Simulation summary

[PBEsol] MgZn2S3 in I-4m2, (100) surface, 5.8 Å film: mean NN distance = 2.303 angstrom, slab thickness between the outermost nuclei = 4.106 angstrom, smallest interatomic separation = 2.258 angstrom